DFT results

According to r²SCAN+SOC, Ba substituting for K in KCuH3 (I4/mcm) (1 in 8) (remark: doubtful) has an energy of substitution of -1.7 eV.

At the vdW-DF-cx level, Ta-site W (W_Ta) in TaAlO₄ (Cmmm) (1 of 4 replaced) (remark: doubtful: it includes the strain energy of another functional's geometry) shows an energy of substitution of 2.9 eV.

At the DFT (PBE) level, W-site Ta (Ta_W) in ordered Mo₀.₈₇₅W₀.₁₂₅ (Im-3m) (1 of 4 replaced) (remark: doubtful: it includes the strain energy of another functional's geometry) shows an energy of substitution of -0.5 eV.

According to DFT (PBEsol), Si-site Sb (Sb_Si) in InPt₅Si (P4/mmm) (1 of 4 replaced) (remark: doubtful: it includes the strain energy of another functional's geometry) has an energy of substitution of 2.3 eV.

At the DFT (PBE) level, Ir-site Pd (Pd_Ir) in double perovskite IrCaBa₂O₆ (1 of 4 replaced) (remark: not the ground state; doubtful) shows an energy of substitution of 2.3 eV.

According to DFT (PBEsol), In-site Zn (Zn_In) in InKTe₂ (I4/mcm) (1 of 8 replaced) has an energy of substitution of 0.9 eV.

According to PET-MAD-S 1.6+D3(BJ) (machine-learned potential), Bi-site Pb (Pb_Bi) in Bi₂Sb₂SeTe₅ (P-1) (1 of 6 replaced) has an energy of substitution of -0.3 eV.

According to DFT (PBEsol), W-site vanadium (next to 2 Ge and 8 Si) in MoW₂Ge₂Si₄ (Fmm2) (1 of 6 replaced) has an energy of substitution of -0.3 eV.

At the r2SCAN meta-GGA level, Ti-site Ga (Ga_Ti) in a sheet of TiZrP₂Cl₂ (1 of 6 replaced) shows an energy of substitution of 2.2 eV.

At the r2SCAN meta-GGA level, C-site B (B_C) (site 2 of 2) in Al₂Zr₅C₃ (C2/m) (1 of 9 replaced) (remark: doubtful: it includes the strain energy of another functional's geometry) shows an energy of substitution of 1.3 eV.

At the MACE-MPA-0 (machine-learned potential) level, Al-site Ge (Ge_Al) (site 5 of 6) in Al₆As₄PSb (Cm) (1 of 12 replaced) shows an energy of substitution of 1.0 eV.

According to PET-OMat-S+D3(BJ) (machine-learned potential), Zn substituting for Al in GaAl3N4 (P-43m) (1 in 12) has an energy of substitution of 4.0 eV.